Simulation summary

- Si-site Cl at the commensurate tetragonal WSi2(110)/TiN(111) heterointerface, N-terminated on the TiN side, site of lowest segregation energy, one solute atom per 0.71 nm², near-coincidence match of 4:9 surface cells, in-plane rotation 0.2°, misfit accommodated by straining TiN 1.2% and 0.4%: r2SCAN (remark: an idealized interface, with no sites tried inside the TiN) minimum Cl-W distance from the solute 2.55 Å, minimum Cl-Si distance from the solute 2.57 Å, minimum Cl-N distance from the solute 2.93 Å, Bader charge on the Cl solute atom -0.59 e, Cl solute Voronoi volume 19.3 Å³